Calculated properties

With DFT (PBEsol), we obtain for ordered Mg0.75Hg0.25Te in P-43m, #215 a formation energy from the elements of -0.64 eV atom⁻¹.
With HSE06 hybrid DFT, we obtain for NiV in P4/mmm, #123 (remark: doubtful: it includes the strain energy of another functional's geometry) a formation energy from the elements of -0.11 eV atom⁻¹.
Calculations on ordered Ta0.25Nb0.75S2 in R3m, #160 with rev-vdW-DF2 yield a formation energy from the elements of -1.21 eV atom⁻¹.
With AM05, we obtain for Cs2ZnSbH in P21/m a formation energy from the elements of -0.39 eV atom⁻¹.
With optB88-vdW, we obtain for Pt3Mo in P63/mmc, #194 (remark: doubtful: it includes the strain energy of another functional's geometry) a formation energy from the elements of -0.24 eV atom⁻¹.
Calculations on Al2InPSb2 in P3m1, #156 with MS-B86bl (remark: doubtful: it includes the strain energy of another functional's geometry) yield a formation energy from the elements of -0.17 eV atom⁻¹.
With HSE06 hybrid DFT, we obtain for CuMgP in P4/nmm, #129 (remark: doubtful: it includes the strain energy of another functional's geometry) a formation energy from the elements of -0.51 eV atom⁻¹.
With PET-OMat-S (machine-learned potential), we obtain for Al8Co2Rh4PtRu in P2/m, #10 a formation energy from the elements of -0.90 eV atom⁻¹.
With BEEF-vdW, we obtain for TiNd2MgO6 in P21/c, #14 (remark: doubtful: it includes the strain energy of another functional's geometry) a formation energy from the elements of -3.25 eV atom⁻¹.
Calculations on In3Ru in P42/mnm, #136 with MACE-MPA-0+D3(BJ) (machine-learned potential) yield a formation energy from the elements of -0.12 eV atom⁻¹.
With r2SCAN+SOC, we obtain for Hf2CuLaN4 in Cmcm, #63 a formation energy from the elements of -1.51 eV atom⁻¹.
With DFT-LDA, we obtain for BeCs4P2 in R-3m, #166 a formation energy from the elements of -0.43 eV atom⁻¹.
With r2SCAN meta-GGA, we obtain for TiV5Co5Ir in Cm a formation energy from the elements of -0.28 eV atom⁻¹.
Calculations on PtCaSi in P213, #198 with SevenNet-0 (machine-learned potential) yield a formation energy from the elements of -0.98 eV atom⁻¹.
With r2SCAN+rVV10, we obtain for Sc5Ru4In in P4/mmm a formation energy from the elements of -0.62 eV atom⁻¹.
Calculations on Hf2Si in P-62m with vdW-DF2 (remark: doubtful: it includes the strain energy of another functional's geometry) yield a formation energy from the elements of -0.45 eV atom⁻¹. In experiments on Hf2Si (I4/mcm), the formation enthalpy is -190 kJ/mol (298 K).
Calculations on Pt4Co3Fe2 in C2/m, #12 with HSE06 hybrid DFT yield a formation energy from the elements of -0.49 eV atom⁻¹.
Calculations on WGaInO6 in P-421m, #113 with HSE06 hybrid DFT yield a formation energy from the elements of -1.88 eV atom⁻¹.
Calculations on Ta2S5 in C2/c with DFT (PBEsol) yield a formation energy from the elements of -0.79 eV atom⁻¹.
Calculations on brookite TiO2 in Pbca with HSE06 hybrid DFT (remark: doubtful: it includes the strain energy of another functional's geometry) yield a formation energy from the elements of -3.21 eV atom⁻¹. When it is measured, the formation enthalpy is -941.8 kJ/mol (brookite, 298 K).
With HSE06 hybrid DFT, we obtain for Hf3Co2Si4 in C2/m, #12 a formation energy from the elements of -0.67 eV atom⁻¹.
Calculations on CrPt2Ni in P4/mmm with r2SCAN meta-GGA yield a formation energy from the elements of -0.29 eV atom⁻¹.
With HSE06 hybrid DFT, we obtain for PtTa2 in I4/mcm, #140 (remark: doubtful: it includes the strain energy of another functional's geometry) a formation energy from the elements of -0.54 eV atom⁻¹.
Calculations on WZn2O4 in C2/c, #15 with WC (remark: doubtful: it includes the strain energy of another functional's geometry) yield a formation energy from the elements of -1.65 eV atom⁻¹.